Crystal	Space group	Case	Theory	Remark	Result
tetragonal TiNbCAs	P4/mmm, #123	-	PBEsol	-	calculated bandgap 0.00 eV
zinc blende ZnS	F$\bar{4}$3m, #216	+6.75% shear, axes [001] and [110]	LDA	-	ΔE vs. the undeformed cell 13.71 meV per atom; shearing stress 3.496 GPa
L21 ScPd$_{2}$In	-	-	LDA	-	minimum optical phonon frequency ω$_{min}$ at the Γ point (imaginary modes negative) 99.98 cm^-1
B2 MgAg	Pm$\bar{3}$m, #221	-	PBE	without LO-TO splitting	highest phonon wavenumber at q = 0 (without LO–TO splitting) 195 cm^-1